two-step thermal ALD cycle Ni(dmap)2 → Al(CH3)3 depositing Ni on Ni(111), doses: 10 Pa for 2 s then 100 Pa for 10 s, with 5 s purges, dmap: 1-dimethylamino-2-propoxide; a mean-field microkinetic model on RPBE//rev-vdW-DF2 (worse than guessing on published processes) (remark: this model missed its lab check; the model has no sink for the precursor's carbon, so any that stays limits growth; the cycles deposit an excess of the co-reactant's metal, with solid C favoured; the co-reactant alone keeps depositing its own metal); net Ni growth per cycle (300 °C): 0.00 atoms/nm²; net Ni growth per cycle (400 °C): 0.00 atoms/nm²